DFT results

When the (11-20) surface of IrRh2 (P-3m1) (5.4 Å film) is calculated with MACE-MPA-0 (machine-learned potential), the γ_surf is 2.62 J m⁻².